Nb4N3 (space group I4/mmm, tetragonal), fluorine interstitial defect, other low-energy F position, 6 Nb + 12 N coordination, distance to nearest ideal Nb site 2.07 Å by r2SCAN => F LVM energy (lowest of 3 modes, fixed host) 20 meV, second-lowest of the three local vibrational mode energies of F (host atoms fixed) 20 meV, vibrational quantum hν of F in a rigid host (stiffest of three modes) 27 meV
Ta4N5 (space group I4/m), F trapped at a vacancy of Ta, F next to 2 Ta and 3 N by r2SCAN => F LVM energy (lowest of 3 modes, fixed host) 34 meV, second-lowest of the three local vibrational mode energies of F (host atoms fixed) 59 meV, vibrational quantum hν of F in a rigid host (stiffest of three modes) 65 meV
ditungsten carbide (space group P-31m, trigonal), F at a vacancy trap on the W sublattice, F with 3 W and 1 C neighbors by r2SCAN => F LVM energy (lowest of 3 modes, fixed host) 29 meV, second-lowest of the three local vibrational mode energies of F (host atoms fixed) 35 meV, vibrational quantum hν of F in a rigid host (stiffest of three modes) 58 meV